tetragonal NbLaSr2O6 (I4/m, No. 87) by PBEsol (remark: doubtful) -> hole effective mass m_h* harmonically averaged over directions 2.286 m0
tetragonal Al3PAs2 (I-4m2, No. 119), ε_[100] = -1.5%, uniaxial by GW (G0W0 from PBE) -> theoretical energy gap 2.03 eV
orthorhombic Nb2TaCaO6 (Amm2, No. 38) by LDA -> volume per atom 12.1 Å3/atom
orthorhombic InZn2N (Cmcm, No. 63) by PET-MAD-S 1.6 (machine-learned potential) -> min. optical phonon freq. at Γ (imag. as negative) -49.82 cm^-1